Computed values

[ReO3(H3SiO4)(H2O)2](aq), distorted octahedral, singlet, ligand bound by 1 O, protonated at O ×3; ligand, in any protonation state: silicate | ωB97M-V/SMD//B3LYP-D4 with no outer waters | Re–ligand Wiberg bond order (O donor) 0.55 | lowest Re–oxo Wiberg bond index 1.48 | largest Wiberg index of the Re–oxido bonds 1.56 | min. Re–O(aqua) Wiberg bond order (WBO) 0.20 | largest Re–O(water) Wiberg bond index 0.21